Calculations on RuO$_2$ deposited on ZnO(0001) with r²SCAN with HSE06 band edges (remark: this method failed its lab check) yield a Schottky barrier Φ$_n$ of 0.87 eV and a Schottky barrier Φ$_p$ of 1.63 eV.

With r2SCAN, we obtain for Se substituting for Ge at the PdGe(001)/Ge(111) interface (sheet concentration of 1.2×10¹⁴ atoms/cm²) (remark: an idealized interface; this method failed its lab check) a Schottky barrier height for electrons of 0.28 eV and a Schottky barrier height for holes of 0.07 eV.

With r²SCAN+rVV10, we obtain for hexagonal ThNi$_2$(10$\bar{1}$1)/monoclinic As$_2$Te$_3$(100) a minimum distance across the interface d$_{min}$ of 2.41 Å and a dipole-induced potential shift at the interface of -1.15 eV.

Calculations on R32 Ni3S2(01-12) on R-3m RbLaO2(10-14) with r²SCAN+rVV10 (remark: this method failed a lab check: work of separation) yield a work of separation per unit area of 1.08 J/m2.

With r²SCAN+rVV10, we obtain for monolayer HfSe2 on Mg(0001) a work per unit area to rigidly separate the interface of 0.529 J/m2, an out-of-plane spacing between the 2D layer and the electrode of 2.695 Å, a contact work function of 3.934 eV and a vacuum level change (sheet-covered minus bare surface) of 0.926 eV.

With r²SCAN with HSE06 band edges, we obtain for Ti$_3$AlC$_2$ deposited on AlN(000$\bar{1}$) (remark: this method failed its lab check) a Schottky barrier Φ$_n$ of 0.30 eV and a Schottky barrier Φ$_p$ of 5.31 eV.

With r2SCAN, we obtain for a-Si$_{0.6}$Sr$_{0.4}$O$_{1.6}$/4H-SiC (remark: a learned potential made the glass) a gate dielectric density of 3.243 g/cc and a high-frequency dielectric constant of the insulator of 2.508.

With r2SCAN, we obtain for substitutional Ga on Ge or Si sites at the Si$_{0.5}$Ge$_{0.5}$/Ge(001) interface (sheet concentration of 1.55×10¹⁴ atoms/cm²) (remark: the alloy is an ordered stand-in) an energy at the Si site in bulk Si$_{0.5}$Ge$_{0.5}$ relative to the main interface site of 0.19 eV and an energy at the Ge site in bulk Si$_{0.5}$Ge$_{0.5}$ relative to the main interface site of 0.19 eV.

Calculations on I-42d AgAlSe2(103) on I-42d CuGaTe2(103) with r²SCAN+rVV10 with dielectric-dependent hybrid r²SCAN band edges (remark: not checked against measurements) yield a valence band lineup (film measured from the substrate) of -1.51 eV and a conduction band lineup (film measured from the substrate) of 0.14 eV.

Calculations on the AlGaAs (Al content 31.25%)–Ge heterointerface on GaAs(110) with HSE06 + SOC yield a valence band lineup (first layer measured from the second layer) of -0.791 eV, a theoretical energy gap of the first layer of 1.719 eV and a theoretical energy gap of the second layer of 0.711 eV.

With r²SCAN with HSE06 band edges, we obtain for VSn$_2$ deposited on BeTe(001) (remark: this method failed its lab check) a Schottky barrier Φ$_n$ of 1.90 eV and a Schottky barrier Φ$_p$ of 0.50 eV.

With HSE06, we obtain for As in place of Ge or Si at the interface of NiSi0.5Ge0.5(10-1) on Si0.5Ge0.5(111) (1.88×10¹⁴ per cm²) (remark: an idealized interface; the same calculation in r2SCAN failed its lab check) an energy to transfer the dopant from the Si$_{0.5}$Ge$_{0.5}$ interior to the interface of -1.18 eV, an energy to transfer the dopant from the NiSi$_{0.5}$Ge$_{0.5}$ interior to the interface of -0.66 eV, a solute energy within NiSi$_{0.5}$Ge$_{0.5}$ referenced to that within Si$_{0.5}$Ge$_{0.5}$ of -0.52 eV and a ΔSBH for electrons (doped − undoped) of 0.06 eV.

With r²SCAN+rVV10 with HSE06 band edges, we obtain for F-43m CdTe(110) on F-43m AlP(110) a valence band lineup (film measured from the substrate) of 0.30 eV and a conduction band lineup (film measured from the substrate) of -0.67 eV.

With r²SCAN+rVV10, we obtain for hexagonal HfB$_2$(10$\bar{1}$1)/rhombohedral In$_5$Cl$_9$(10$\bar{1}$1) a minimum distance across the interface d$_{min}$ of 2.54 Å and a dipole-induced potential shift at the interface of -0.96 eV.

With r²SCAN+rVV10, we obtain for monoclinic HfZrO$_4$(001) [ferroelectric hafnia (100)]/rhombohedral BaSiF$_6$(10$\bar{1}$0) a work of separation per unit area of 0.55 J/m2, a minimum distance across the interface d$_{min}$ of 2.37 Å and a dipole-induced potential shift at the interface of 0.86 eV.

With r2SCAN, we obtain for Ni$_3$Si deposited on Si(111), with segregated Zr an interface energy per unit area of 0.07 J/m2.